Computed values

orthorhombic MoN (space group Pnma), F interstitial, lowest-energy F interstitial, CN = 3 Mo + 4 N, off-lattice displacement of host N, reference reaction: HF gives up F and forms H2 by r²SCAN+rVV10 on rescaled r²SCAN geometries (remark: not checked against measurements; the defect's cell may have distorted, which slightly raises its energy) => heat of solution without zero-point correction 4.33 eV, solution energy with zero-point vibrational energy (ZPVE) evaluated at the r2SCAN level 4.30 eV
hexagonal MoP (space group P-6m2), Ti at the Mo position by optB86b-vdW on r²SCAN geometries (remark: not checked against measurements) => defect formation energy of dissolved Ti, chemical potentials fixed by bulk Ti and bulk Mo -0.98 eV
cubic Pt (space group Fm-3m), Br–vacancy complex, Br coordination: 12 Pt, incl. E_f(vacancy), Br source: Br2 gas by r²SCAN+rVV10 on rescaled r²SCAN geometries (remark: not checked against measurements; run without spin, though r2SCAN would give the crystal moments) => heat of solution without zero-point correction 2.72 eV, solution energy with zero-point vibrational energy (ZPVE) evaluated at the r2SCAN level 2.73 eV
NbAl3 (space group I4/mmm), Mg on Nb's site, rich limits set by the pure elements or spontaneous vacancies, ignoring other compounds by DFT-r2SCAN (remark: not checked against measurements) => Mg impurity formation energy in the Nb-rich limit, referenced to bulk Mg 2.88 eV, Mg impurity formation energy in the Al-rich limit, referenced to bulk Mg 0.95 eV